Simulation summary

thallium hexafluorosilicate in Fm-3m / r2SCAN shifted to the HSE06 gap / direct absorption onset at α = 10 μm⁻¹ 6.25 eV / direct absorption coefficient at 589 nm 0.00 per μm / photovoltaic efficiency limit of a 0.5 μm film from direct optical transitions 0.0 %